DFT results

r2SCAN on r2SCAN+rVV10 geometries predicts that substitutional manganese at the Hf site in the 180° polarization domain wall lying on (010) in Pca2_1 Hf$_{0.5}$Zr$_{0.5}$O$_2$ (tetragonal mode flipped at the wall with zero polar-layer shift (local Pbca stacking), (001)-layered cations, defect charge 0, located at (0, 0, 0) of the nonpolar prototype cell, areal defect density 1/(53 Å²)) (remark: not checked against measurements) has a binding energy between defect and domain wall, E$_b$ > 0 for attraction of -0.001 eV and a magnitude of the defect energy difference between the two domains of 0.001 eV.